First-principles data

| crystal | system | theory | remark | shortest Ir–Ir bond length [Å] | longest Ir–Ir bond [Å] | interatomic distance of the Ir-F bond (substrate to adsorbate) [Å] |
|---|---|---|---|---|---|---|
| (2×2) phase of fcc-site O on Ir(111) at 1/4 ML coverage | surface Ir atom (bonded to 9 Ir, and to F of the adsorbate; 1.2 Å below the adsorbate-free surface's top heavy atom; one of 3 alike) beside reacted NF3 (split into NO (with O from the slab, with no bond to the surface) and 3 × F (on Ir)), surface coverage 0.98 nm⁻² | r2SCAN+rVV10 | other products may be lower | 2.66 | 2.76 | 1.94 |